Simulation summary

Formula  Case  Functional  Remark  Infrared intensity per cell for polarization perpendicular to the surface [km/mol]
a-InGaZnO₄ terminated by OH at an areal density of 6.9 nm⁻²  band of the Ga-O stretch of O bonded to Ga and Hf (mixed with the Hf-O stretch of O bonded to Ga and Hf; one mode per cell) at the reacting site after the step O-H* + HfCl4 → O-HfCl3* + HCl, 1.2 nm² per periodic cell  r2SCAN+rVV10  not checked against measurements; one small patch, and a learned potential made the glass; the product may have lower forms  0.6